Calculated properties

formula  space group  case  theory  result
orthorhombic Mn2CoNi  Pmmm  -1% biaxial strain in the (001) plane  DFT-PBEsol  a-axis lattice constant 2.433 Å; lattice constant b 3.488 Å; length of lattice vector c 4.944 Å; crystallographic density D_x 9.005 g/cm³; mean nearest-neighbour (NN) spacing 2.433 Å; minimum distance from Mn to its nearest neighbors 2.433 Å
orthorhombic LiCuS2  Pnnm  -1.5% biaxial strain in the (010) plane  DFT-PBEsol  a-axis lattice constant 5.756 Å; lattice constant b 6.617 Å; length of lattice vector c 3.308 Å; crystallographic density D_x 3.548 g/cm³; mean nearest-neighbour (NN) spacing 2.302 Å; minimum distance from S to its nearest neighbors 2.216 Å
orthorhombic GeSi3C4  Pmm2  at 2 GPa  r²SCAN+rVV10  a-axis lattice constant 2.589 Å; lattice constant b 2.834 Å; length of lattice vector c 12.06 Å; crystallographic density D_x 3.845 g/cm³; mean nearest-neighbour (NN) spacing 1.864 Å; minimum distance from C to its nearest neighbors 1.551 Å
monoclinic ZrTi3Si3Ge  Pm  -1.6% biaxial strain in the (001) plane  DFT-PBEsol  a-axis lattice constant 5.000 Å; lattice constant b 3.626 Å; length of lattice vector c 6.735 Å; crystallographic density D_x 5.326 g/cm³; mean nearest-neighbour (NN) spacing 2.497 Å; minimum distance from Zr to its nearest neighbors 2.588 Å